- bare Cu(100) substrate, ordered monolayer of the thiol C4H10S (R-SH → RS* + ½ H2, R = butyl): r2SCAN+rVV10 on rev-vdW-DF2 geometries (remark: this kind of calculation missed its lab check; without the metal adatoms that real thiolates bind) packing density with the lowest energy per molecule among 3.94, 4.51 and 5.26 3.94 molecules/nm²